First-principles data

| Formula | Space group | Case | Theory | Remark | Result |
|---|---|---|---|---|---|
| α-Al₂O₃ | - | substitutional P on the Al site, total magnetic moment 1 μB for q = +1 and 0 μB for q = 0 | HSE06 hybrid DFT | one charge is never the lowest (negative U); such values missed their lab check | reorganization energy in charge state +1, from the optimized geometry of charge state 0 1.69 eV; HR factor, q = +1, starting at the q = 0 geometry 23; ħΩ (charge +1, +1/0 configuration coordinate) 66 meV; reorganization energy in charge state 0, from the optimized geometry of charge state +1 1.85 eV; HR factor, q = 0, starting at the q = +1 geometry 26; ħΩ (charge 0, +1/0 configuration coordinate) 67 meV |
| Ge | - | C-H pair (C_Ge–Hᵢ), total magnetic moment 1 μB for q = 0 and 0 μB for q = -1, metastable configuration at q = -1 | r2SCAN meta-GGA | such values missed their lab check | reorganization energy in charge state 0, from the optimized geometry of charge state -1 0.21 eV; HR factor, q = 0, starting at the q = -1 geometry 17; ħΩ (charge 0, 0/-1 configuration coordinate) 13 meV; reorganization energy in charge state -1, from the optimized geometry of charge state 0 0.14 eV; HR factor, q = -1, starting at the q = 0 geometry 11; ħΩ (charge -1, 0/-1 configuration coordinate) 12 meV |
| Si | - | Fe-H pair (Feᵢ–Hᵢ), total magnetic moment 3 μB for q = +2 and 2 μB for q = +1, metastable configuration at q = +2 | DD-r2SCAN | one charge would lose its carrier to a band; such values missed their lab check | reorganization energy in charge state +2, from the optimized geometry of charge state +1 0.15 eV; HR factor, q = +2, starting at the q = +1 geometry 7.3; ħΩ (charge +2, +2/+1 configuration coordinate) 20 meV; reorganization energy in charge state +1, from the optimized geometry of charge state +2 0.17 eV; HR factor, q = +1, starting at the q = +2 geometry 7.0; ħΩ (charge +1, +2/+1 configuration coordinate) 25 meV |
| orthorhombic Si₂N₂O | Cmc2₁ | Si vacancy, total magnetic moment 1 μB for q = +1 and 0 μB for q = 0 | DD-r2SCAN | such values missed their lab check | reorganization energy in charge state +1, from the optimized geometry of charge state 0 1.11 eV; HR factor, q = +1, starting at the q = 0 geometry 20; ħΩ (charge +1, +1/0 configuration coordinate) 48 meV; reorganization energy in charge state 0, from the optimized geometry of charge state +1 1.21 eV; HR factor, q = 0, starting at the q = +1 geometry 20; ħΩ (charge 0, +1/0 configuration coordinate) 52 meV |
| hafnon (HfSiO₄) | - | Si vacancy, total magnetic moment 1 μB for q = -1 and 2 μB for q = -2, metastable configuration at q = -1 | HISS | may be a broken-symmetry spin state; one charge is never the lowest (negative U); the spin is unsure; such values missed their lab check | reorganization energy in charge state -1, from the optimized geometry of charge state -2 1.67 eV; HR factor, q = -1, starting at the q = -2 geometry 54; ħΩ (charge -1, -1/-2 configuration coordinate) 27 meV; reorganization energy in charge state -2, from the optimized geometry of charge state -1 1.65 eV; HR factor, q = -2, starting at the q = -1 geometry 51; ħΩ (charge -2, -1/-2 configuration coordinate) 28 meV |
| GaN | - | substitutional Os on the Ga site, total magnetic moment 2 μB for q = +3 and 1 μB for q = +2 | HISS | such values missed their lab check | reorganization energy in charge state +3, from the optimized geometry of charge state +2 0.63 eV; HR factor, q = +3, starting at the q = +2 geometry 15; ħΩ (charge +3, +3/+2 configuration coordinate) 36 meV; reorganization energy in charge state +2, from the optimized geometry of charge state +3 0.62 eV; HR factor, q = +2, starting at the q = +3 geometry 15; ħΩ (charge +2, +3/+2 configuration coordinate) 36 meV |
| monoclinic HfO₂ | - | substitutional Mn on the Hf site, total magnetic moment 5 μB for q = +2 and 4 μB for q = +1 | DD-r2SCAN | the spin is unsure; from an extrapolated curve; such values missed their lab check | reorganization energy in charge state +2, from the optimized geometry of charge state +1 1.10 eV; HR factor, q = +2, starting at the q = +1 geometry 35 |
| zincblende SiGe | F-43m | interstitial C atom, ordered alloy, total magnetic moment 1 μB for q = +1 and 0 μB for q = 0 | HSE06 hybrid DFT | such values missed their lab check | reorganization energy in charge state +1, from the optimized geometry of charge state 0 0.10 eV; HR factor, q = +1, starting at the q = 0 geometry 4.1; ħΩ (charge +1, +1/0 configuration coordinate) 25 meV; reorganization energy in charge state 0, from the optimized geometry of charge state +1 0.11 eV; HR factor, q = 0, starting at the q = +1 geometry 4.1; ħΩ (charge 0, +1/0 configuration coordinate) 27 meV |
| 4H-SiC | - | substitutional Pd on the Si site, hexagonal Si site, spin moment 2 μB in charge state 0 and 3 μB in charge state -1 | HSE06 hybrid DFT | such values missed their lab check | reorganization energy in charge state 0, from the optimized geometry of charge state -1 0.28 eV; HR factor, q = 0, starting at the q = -1 geometry 3.9; ħΩ (charge 0, 0/-1 configuration coordinate) 60 meV; reorganization energy in charge state -1, from the optimized geometry of charge state 0 0.29 eV; HR factor, q = -1, starting at the q = 0 geometry 4.0; ħΩ (charge -1, 0/-1 configuration coordinate) 63 meV |
| GaAs | - | substitutional P on the Ga site, total magnetic moment 1 μB for q = +1 and 0 μB for q = 0, metastable configuration at q = 0 | DD-r2SCAN | the same atoms are lower as another defect; such values missed their lab check | reorganization energy in charge state +1, from the optimized geometry of charge state 0 0.13 eV; HR factor, q = +1, starting at the q = 0 geometry 7.5; ħΩ (charge +1, +1/0 configuration coordinate) 17 meV; reorganization energy in charge state 0, from the optimized geometry of charge state +1 0.13 eV; HR factor, q = 0, starting at the q = +1 geometry 7.3; ħΩ (charge 0, +1/0 configuration coordinate) 17 meV |
| α-quartz SiO₂ | - | substitutional Fe on the Si site, total magnetic moment 3 μB for q = +1 and 4 μB for q = 0 | r2SCAN meta-GGA | from an extrapolated curve; such values missed their lab check | reorganization energy in charge state +1, from the optimized geometry of charge state 0 0.91 eV; HR factor, q = +1, starting at the q = 0 geometry 20 |
| β-Si₃N₄ | - | substitutional As on the N site, N site with Si coordination number 3 and average bond distance 1.74 Å, supercell moment 1 μB for charge -1, 0 μB for charge -2, metastable atomic arrangement for charge -2 | HSE06 hybrid DFT | one charge is never the lowest (negative U); such values missed their lab check | reorganization energy in charge state -1, from the optimized geometry of charge state -2 1.88 eV; HR factor, q = -1, starting at the q = -2 geometry 40; ħΩ (charge -1, -1/-2 configuration coordinate) 44 meV; reorganization energy in charge state -2, from the optimized geometry of charge state -1 1.42 eV; HR factor, q = -2, starting at the q = -1 geometry 26; ħΩ (charge -2, -1/-2 configuration coordinate) 49 meV |